Calculated properties

1. gas-phase ligand-exchange reaction Rh(CH2CHCH2)3 + BCl3 → Rh(CH2CHCH2)2Cl + BCl2CH2CHCH2: transition-state theory with Eckart tunneling on ωB97M-V//ωB97X-D3(BJ) (remark: not checked against measurements; overstated, as the saddle lies below the reactants) log10 of the rate constant in cm³ molecule⁻¹ s⁻¹ (100 °C, high-pressure limit) -14.0, log10 of the rate constant in cm³ molecule⁻¹ s⁻¹ (200 °C, high-pressure limit) -14.4, log10 of the rate constant in cm³ molecule⁻¹ s⁻¹ (300 °C, high-pressure limit) -14.6, log10 of the rate constant in cm³ molecule⁻¹ s⁻¹ (400 °C, high-pressure limit) -14.7
2. gas-phase conversion of BCl3 to BCl2SiCl3 via silylation by SiHCl3 with release of HCl: transition-state theory with Eckart tunneling on r²SCAN-D4//ωB97X-D3(BJ) (remark: not checked against measurements) log10 of the rate constant in cm³ molecule⁻¹ s⁻¹ (100 °C, high-pressure limit) -38.2, log10 of the rate constant in cm³ molecule⁻¹ s⁻¹ (200 °C, high-pressure limit) -33.2, log10 of the rate constant in cm³ molecule⁻¹ s⁻¹ (300 °C, high-pressure limit) -29.9, log10 of the rate constant in cm³ molecule⁻¹ s⁻¹ (400 °C, high-pressure limit) -27.5
3. gas-phase ligand exchange Cu(Me-amd) + AlH3 → CuH + AlH2(Me-amd), Me-amd: N,N'-dimethylacetamidinate: transition-state theory with Eckart tunneling on r²SCAN-D4//ωB97X-D3(BJ) (remark: not checked against measurements; in ωB97M-V at 300 °C it's limited by collisions, so only an upper bound; overstated, as the saddle lies below the reactants; the pair may be trapped as a complex) log10 of the rate constant in cm³ molecule⁻¹ s⁻¹ (100 °C, high-pressure limit) -9.4, log10 of the rate constant in cm³ molecule⁻¹ s⁻¹ (200 °C, high-pressure limit) -9.3, log10 of the rate constant in cm³ molecule⁻¹ s⁻¹ (300 °C, high-pressure limit) -9.3, log10 of the rate constant in cm³ molecule⁻¹ s⁻¹ (400 °C, high-pressure limit) -9.2
4. gas-phase reaction SiCl3(CH2CH2CH3) + Si(NH2)4 → Si(NH2)3(NHSiCl2(CH2CH2CH3)) + HCl, second reactant: a molecular model of an amino group; surface modeled: silicon nitride: transition-state theory with Eckart tunneling on PW6B95-D3(BJ)//ωB97X-D3(BJ) (remark: not checked against measurements) log10 of the rate constant in cm³ molecule⁻¹ s⁻¹ (100 °C, high-pressure limit) -19.5, log10 of the rate constant in cm³ molecule⁻¹ s⁻¹ (200 °C, high-pressure limit) -18.7, log10 of the rate constant in cm³ molecule⁻¹ s⁻¹ (300 °C, high-pressure limit) -18.2, log10 of the rate constant in cm³ molecule⁻¹ s⁻¹ (400 °C, high-pressure limit) -17.9
5. MoCl4 + CH3CH(CH3)OH → Mo(CH3CH(CH3)O)Cl3 + HCl (protonolysis, gas phase): transition-state theory with Eckart tunneling on r²SCAN-D4//ωB97X-D3(BJ) (remark: the same calculation in ωB97M-V missed its lab check on rates; overstated, as the saddle lies below the reactants) log10 of the rate constant in cm³ molecule⁻¹ s⁻¹ (100 °C, high-pressure limit) -12.7, log10 of the rate constant in cm³ molecule⁻¹ s⁻¹ (200 °C, high-pressure limit) -13.1, log10 of the rate constant in cm³ molecule⁻¹ s⁻¹ (300 °C, high-pressure limit) -13.4, log10 of the rate constant in cm³ molecule⁻¹ s⁻¹ (400 °C, high-pressure limit) -13.5
6. gas-phase abstraction reaction of MoO2I2 with SiCl3 to give MoO2I and SiCl3I: transition-state theory with Eckart tunneling on PW6B95-D3(BJ)//ωB97X-D3(BJ) (remark: not checked against measurements; part of the path wasn't followed, so the barrier may be higher; overstated, as the saddle lies below the reactants) log10 of the rate constant in cm³ molecule⁻¹ s⁻¹ (100 °C, high-pressure limit) -13.4, log10 of the rate constant in cm³ molecule⁻¹ s⁻¹ (200 °C, high-pressure limit) -13.8, log10 of the rate constant in cm³ molecule⁻¹ s⁻¹ (300 °C, high-pressure limit) -14.0, log10 of the rate constant in cm³ molecule⁻¹ s⁻¹ (400 °C, high-pressure limit) -14.2
7. the gas-phase protolysis Zn(CH3)2 + HCOOH → Zn(HCOO)(CH3) + CH4: transition-state theory with Eckart tunneling on CCSD(T)//ωB97X-D3(BJ) (remark: the same calculation in ωB97M-V missed its lab check on rates; its basis overbinds saddles with such heavy atoms, so the barrier is probably too low) log10 of the rate constant in cm³ molecule⁻¹ s⁻¹ (100 °C, high-pressure limit) -14.9, log10 of the rate constant in cm³ molecule⁻¹ s⁻¹ (200 °C, high-pressure limit) -14.7, log10 of the rate constant in cm³ molecule⁻¹ s⁻¹ (300 °C, high-pressure limit) -14.6, log10 of the rate constant in cm³ molecule⁻¹ s⁻¹ (400 °C, high-pressure limit) -14.4
8. reaction of NbBr5 with N2H4 to form Nb(NH2NH)Br4 and HBr in the gas phase: transition-state theory with Eckart tunneling on PBE0-D3(BJ)//ωB97X-D3(BJ) (remark: the same calculation in ωB97M-V missed its lab check on rates; overstated, as the saddle lies below the reactants) log10 of the rate constant in cm³ molecule⁻¹ s⁻¹ (100 °C, high-pressure limit) -10.5, log10 of the rate constant in cm³ molecule⁻¹ s⁻¹ (200 °C, high-pressure limit) -11.6, log10 of the rate constant in cm³ molecule⁻¹ s⁻¹ (300 °C, high-pressure limit) -12.3, log10 of the rate constant in cm³ molecule⁻¹ s⁻¹ (400 °C, high-pressure limit) -12.7